* free-standing Hf₀.₅Zr₀.₅O₂ slab (parent phase: polar orthorhombic Pca21, orientation: (101), cation layers: 8), polar axis c, Hf and Zr in alternate planes, at -3% biaxial strain, with 1 × (OH⁻ added on the positive face and H⁺ added on the negative face) per 35 Å² cell: one-shot HSE06 on r²SCAN+rVV10 orbitals and geometries (remark: not checked against measurements; sensitive to the arrangement of H; the k-mesh can miss a band edge) electron affinity (from the bulk band edge, polarization's positive face) 1.33 eV, electron affinity (from the bulk band edge, polarization's negative face) 1.33 eV
* free-standing ZrO₂ slab (parent phase: polar orthorhombic Pca21, orientation: (001), cation layers: 2), polar c axis, OH⁻ groups added to the positive face and H⁺ ions to the negative face, 1 of each per 27 Å² surface cell: r²SCAN+rVV10 (remark: not checked against measurements; it may have no barrier to the lower form; sensitive to the arrangement of H; only metastable; the k-mesh can miss a band edge) electron affinity (from the bulk band edge, polarization's positive face) 2.53 eV, electron affinity (from the bulk band edge, polarization's negative face) 2.24 eV